Simulation summary

Within r²SCAN ΔSCF on r²SCAN+rVV10 geometries, a Si atom (bonded to 4 Br, and to O of the surface) of intact adsorbed SiBr4 on Ru(0001)-(2×2) with 0.25 ML of O in hcp sites (coverage 0.99 × 10¹⁴ cm⁻²) (remark: its lab check passed, but had no case like this; at best metastable, as a reacted form is lower) is found to have a BE(Si 2p3/2) relative to the Fermi edge with single-line experimental calibration of 102.17 eV.

Within PBEsol ΔSCF on r²SCAN+rVV10 geometries, a Si atom (in a molecule with no bond to the surface; bonded to 3 O and C) of intact adsorbed (3-aminopropyl)triethoxysilane on (101)-oriented α-cristobalite SiO<sub>2</sub> with surface concentrations of 2.4 × 10¹⁴ OSi(CH3)3/cm² and 2.4 × 10¹⁴ OH/cm² (coverage 0.61 × 10¹⁴ cm⁻²) (remark: its lab check passed, but had no case like this; one of several forms of this termination) is found to have a Si 2p3/2 binding energy (referenced to the vacuum level of the adsorbate-free surface, calibrated to one measured line) of 106.36 eV and a ΔBE(Si 2p3/2) vs. the substrate peak of -1.22 eV.

Within PBEsol ΔSCF on r²SCAN+rVV10 geometries, a Si atom (in C4H13N2Si; bonded to H and 2 N, and to O of the surface) of the adsorbed product of the step O-H* + SiH(NMe2)3 → O-SiH(NMe2)2* + HNMe2 on hydroxylated α-Al2O3(0001), with 5.1 terminal OH and 5.1 bridging OH per nm² (coverage 0.73 per nm²) (remark: its lab check passed, but had no case like this; the product may have lower forms) is found to have a Si 2p3/2 binding energy (referenced to the vacuum level of the adsorbate-free surface, calibrated to one measured line) of 106.42 eV.

A Si atom (bonded to 2 H and 2 I, and to O of the surface) of intact adsorbed SiH2I2 on hydroxylated wurtzite ZnO(0001) with a bridging OH density of 5.6 × 10¹⁴ cm⁻² (coverage 0.92 × 10¹⁴ cm⁻²) was studied in r²SCAN ΔSCF on r²SCAN+rVV10 geometries (remark: its lab check passed, but had no case like this; the slab has an unscreened polarization field; the slab's own field lowers the top's lines by roughly 0.2 eV against the substrate's; at best metastable, as a reacted form is lower; a bond of the surface opens), where its Si 2p3/2 binding energy (referenced to the vacuum level of the adsorbate-free surface, calibrated to one measured line) equals 104.73 eV.

Within HSE06 ΔSCF on r²SCAN+rVV10 geometries, a Si atom (in C3H9Si; bonded to 3 C, and to O of the surface) of reacted SiMe3(OMe) (split into C3H9Si (on O) and CH3O (on Zr)) on bare (-111) surface of monoclinic ZrO<sub>2</sub> (coverage 0.75 × 10¹⁴ cm⁻²) (remark: its lab check passed, but had no case like this; other products may be lower) is found to have a Si 2p3/2 binding energy (referenced to the vacuum level of the adsorbate-free surface, calibrated to one measured line) of 106.07 eV.

Within r²SCAN ΔSCF on r²SCAN+rVV10 geometries, a Si atom (bonded to N and 3 C) of intact adsorbed trimethyl(pyrrolidino)silane on bare W(110) slab (coverage 0.88 × 10¹⁴ cm⁻²) (remark: its lab check passed, but had no case like this; the hole is probably overscreened in this small cell) is found to have a BE(Si 2p3/2) relative to the Fermi edge with single-line experimental calibration of 101.26 eV.

Within HSE06 ΔSCF on r²SCAN+rVV10 geometries, a surface Si atom (bonded to 3 Si, and to Ta of the adsorbate; 0.2 Å below the adsorbate-free surface's top heavy atom) beside reacted Ta(NtBu)(NEt2)3 (split into C12H29N3Ta (on Si) and C4H10N (on Si)) on pristine p(2×2)-reconstructed Si(100) with buckled dimers (coverage 0.42 × 10¹⁴ cm⁻²) (remark: its lab check passed, but had no case like this; other products may be lower) is found to have a Si 2p3/2 binding energy (referenced to the vacuum level of the adsorbate-free surface, calibrated to one measured line) of 104.50 eV and a ΔBE(Si 2p3/2) vs. the substrate peak of 0.21 eV.

Within HSE06 ΔSCF on r²SCAN+rVV10 geometries, a Si atom (bonded to 3 Cl and Si, and to O of the surface) of intact adsorbed Si2Cl6 on bare monoclinic HfO2(-111) (coverage 0.76 per nm²) (remark: its lab check passed, but had no case like this; at best metastable, as a reacted form is lower) is found to have a Si 2p3/2 binding energy (referenced to the vacuum level of the adsorbate-free surface, calibrated to one measured line) of 107.66 eV.

A surface Si atom (bonded to 3 N, and to O of the adsorbate; 0.3 Å below the adsorbate-free surface's top heavy atom; Si-N 1.62 to 1.78 Å, Si-adsorbate O 1.69 Å; one of 2 alike) beside reacted dicobalt hexacarbonyl tert-butylacetylene (split into C12H9Co2O6 (on N and Si) and H (on N)) on bare β-Si3N4(0001) (coverage 0.67 per nm²) was studied in HSE06 ΔSCF on r²SCAN+rVV10 geometries (remark: its lab check passed, but had no case like this; the surface is metastable, as it has a lower form; other products may be lower), where its Si 2p3/2 binding energy (referenced to the vacuum level of the adsorbate-free surface, calibrated to one measured line) equals 106.62 eV and its ΔBE(Si 2p3/2) vs. the substrate peak equals -0.19 eV.

Within r²SCAN ΔSCF on r²SCAN+rVV10 geometries, a surface Si atom (bonded to Si and 2 Ge, and to F of the adsorbate; 0.4 Å below the adsorbate-free surface's top heavy atom) beside reacted SF6 (split into F3S (on Ge), F (on Ge) and 2 × F (on Si)) on clean p(2×2)-reconstructed Si<sub>0.5</sub>Ge<sub>0.5</sub>(100) surface with asymmetric dimers (coverage 0.82 × 10¹⁴ cm⁻²) (remark: its lab check passed, but had no case like this; one random arrangement of the alloy; other products may be lower) is found to have a Si 2p3/2 binding energy (referenced to the vacuum level of the adsorbate-free surface, calibrated to one measured line) of 105.38 eV, a ΔBE(Si 2p3/2) vs. the substrate peak of 1.17 eV, a Si 2p3/2 initial-state shift vs. the substrate line of 0.77 eV and a final-state (screening) contribution to the Si 2p3/2 binding energy shift from the substrate line of 0.40 eV.

Within r²SCAN ΔSCF on r²SCAN+rVV10 geometries, a Si atom (in SiH2; bonded to 2 H, and to 4 Cu of the surface) of reacted SiH2I2 (split into SiH2 (on Cu) and 2 × I (on Cu)) on bare Cu(100) slab (coverage 0.99 × 10¹⁴ cm⁻²) (remark: its lab check passed, but had no case like this; other products may be lower) is found to have a BE(Si 2p3/2) relative to the Fermi edge with single-line experimental calibration of 99.04 eV.

A surface Si atom (bonded to 2 Co, and to 2 O of the adsorbate; 1.1 Å above the adsorbate-free surface's top heavy atom) beside reacted RuO4 (split into O3Ru (on Co and Si) and O (on Co and Si)) on adsorbate-free (111) surface of CoSi<sub>2</sub> with Si/Co/Si as its top three atomic layers (coverage 0.91 × 10¹⁴ cm⁻²) was studied in RPBE ΔSCF on r²SCAN+rVV10 geometries (remark: its lab check passed, but had no case like this; other products may be lower), where its BE(Si 2p3/2) relative to the Fermi edge with single-line experimental calibration equals 99.98 eV and its ΔBE(Si 2p3/2) vs. the substrate peak equals 0.49 eV.